Calculated properties

According to DFT-r2SCAN, Ga2Pd4ScY (space group P-6m2) has a width of the hyperbolic frequency range of 0.00 eV and a mean ε2 over 800–2500 nm (interband only, no Drude term) of 27.